- bare (100) facet of CoO, reaction Co* + 2 HCOOH(g) → Co vacancy holding 2 H + Co(HCOO)2(g) at a top Co atom (originally bonded to 5 O), 1.42 nm² cell: RPBE//r2SCAN+rVV10 (remark: r2SCAN+rVV10 missed its lab check on which materials etch; a structure isn't fully relaxed; its electronic state is in doubt) overall reaction energy, normalised to the number of atoms removed 0.05 eV
- complexation of aqueous [Ta(C<sub>6</sub>H<sub>4</sub>O<sub>2</sub>)(OH)<sub>3</sub>(H<sub>2</sub>O)] by C<sub>6</sub>H<sub>6</sub>O<sub>2</sub> to form [Ta(C<sub>6</sub>H<sub>4</sub>O<sub>2</sub>)<sub>2</sub>(OH)(H<sub>2</sub>O)<sub>2</sub>] with loss of H<sub>2</sub>O, ligand, in any protonation state: catecholate: PBE0-D3(BJ)/SMD//B3LYP-D4 with 12 explicit outer waters (remark: not checked against measurements, and ωB97M-V/SMD's mean absolute error on binding constants is 1.8 log units) log K at 25 °C 2.4
- hydroxylated bixbyite In2O3(111), with 3.4 bridging OH per nm², after adsorbing 3.4 HCl per nm², reaction HCl(g) → HCl(surface, split or whole), 1.78 nm² cell: HSE06//r2SCAN+rVV10 (remark: not checked against measurements; a rebuilt layer, which a real surface needn't reach) mean energy change of the reaction on going from zero to this coverage -1.48 eV, mean energy of reaction for raising the coverage from 2.3 per nm² to this value -1.14 eV
- SiHI<sub>3</sub> adsorbed on the (111) facet of NiSi<sub>2</sub> with Si as the terminating layer: r2SCAN+rVV10//rev-vdW-DF2 (remark: the same calculation in rev-vdW-DF2 missed its lab check on binding energies) ΔG<sub>ads</sub> (harmonic approximation, 200 °C, 10 Pa) 0.66 eV, ΔG<sub>ads</sub> (harmonic approximation, 300 °C, 10 Pa) 0.93 eV, ΔG<sub>ads</sub> (harmonic approximation, 400 °C, 10 Pa) 1.20 eV
- amorphous In-Ga-O with In:Ga = 1:2, Ga atom (bonded to 5 O; to 6 O without the defect; 3.62 Å from the defect) at interstitial H (charge -1; as a hydroxyl; nearest metals Ga at 2.4 Å, In at 2.5 Å, In at 2.8 Å, Ga at 2.9 Å and Ga at 3.0 Å): HSE06 on r2SCAN geometries (remark: such values missed their lab check; a learned potential made the glass; it may ionize in a larger cell; metals trap two of the electrons, and in HSE06 such forms are almost never as stable as charge +1) C_Q(⁷¹Ga) -31.0 MHz
- OSG network (SiCOH) of composition Si<sub>27</sub>C<sub>18</sub>O<sub>45</sub>H<sub>54</sub> with 1.5 silicon atoms per CH3 group, reaction Si-CH3 + NH3 → Si-NH2 + CH4 of one molecule with one Si-CH3 bond, at one 1.83 Å bond picked for a low product, with the attacked Si bonded to 3 O and 1 C, and the leaving C to 3 H and 1 Si at angles of 110°, 111° and 113° to the bond: r2SCAN+rVV10 (remark: the glass is a bond-switching model) ZPVE contribution to the reactant-complex energy (w.r.t. the infinitely separated molecule and glass) 0.07 eV, ΔE<sub>ZPE</sub> at the TS (vs. free gas + empty glass) -0.03 eV, vibrational zero-point term in the reaction energy (starting from the free molecule and the gas-free glass, ending with the by-product as free gas) -0.01 eV
- clean silicon (100) surface with p(2×2) ordering of buckled dimers, Si3H8 adsorbed, 1.18 nm² cell: rev-vdW-DF2//r2SCAN+rVV10 (remark: this method missed its lab check on desorption) non-dissociative adsorption energy (negative if bound) -0.78 eV
- romarchite (stannous oxide), F<sub>i</sub>: r2SCAN+rVV10 with HSE06 band edges (remark: an unsure finite-size correction; a lower state may be missing; a charge may not be stable; the carriers probably lie mostly on the host's atoms; this method missed its lab check) (+1/-1) defect level above the top of the valence band 0.18 eV, (+1/-1) defect level below the bottom of the conduction band 0.09 eV